First-principles data

compound, space group, functional, result
AmCuCsS3, Cmcm, r²SCAN+rVV10, occupation n_5p per Cs atom 6.0; band center ε_5p − EF of occupied Cs states -8.25 eV; occupation n_3d per Cu atom 9.6; band center ε_3d − EF of occupied Cu states -2.40 eV; occupation n_6d per Am atom 2.3; occupation n_5f per Am atom 6.3
SrMgNiH4, P213, r²SCAN with spin–orbit coupling, spin-splitting energy ΔE (VB) 10 meV; conduction-band spin splitting Δc 0.00 meV
Al4IrRhLa2, Amm2, r²SCAN, G 36.0 GPa; elastic modulus 94.4 GPa; Poisson coefficient 0.31; volumetric mass density 6.79 g cm⁻³; bulk modulus 77.5 GPa; universal elastic anisotropy index 1.5
PuTmK2O6, Fm-3m, r²SCAN, V/N 15 A^3/atom
Ga4AgPt3Ba2, P-4m2, r²SCAN, "plasma frequency 3.89 eV; vF,rms 4.77 ×10⁵ m/s; product of electrical resistivity ρ and carrier mean free path λ 16.3 ×10⁻¹⁶ Ω m²; plasma frequency along the direction where it is lowest 2.53 eV; largest principal value of ωp 4.41 eV; ρλ along the most favorable axis 12.5 ×10⁻¹⁶ Ω m²"
V12P7, P-6, r²SCAN, σ_abs/V for a small spherical nanoparticle in water at λ = 400–700 nm 14 μm²/μm³; σ_abs/V for a small spherical nanoparticle in water at λ = 700–1350 nm 3.6 μm²/μm³
Li-aegirine (FeLiSi2O6), C2/c, r²SCAN+U shifted to the HSE06 gap, zero-frequency electronic refractive index 1.75; high-frequency dielectric constant 3.07; index of refraction at 589 nm 1.79; birefringence Δn at long wavelengths 0.029; Δn at 589 nm 0.038; Abbe number Vd 30
K3Sr2PaO6, C2/m, r²SCAN shifted to the HSE06 gap, direct absorption edge (α = 1 μm⁻¹) 5.44 eV; calculated absorption onset energy minus bandgap 0.04 eV; direct absorption edge (α = 10 μm⁻¹) 6.25 eV; direct-transition absorption coefficient α(589 nm) 0.00 per μm; theoretical maximum power conversion efficiency of a 0.5 μm thick solar cell from direct absorption 0.0 %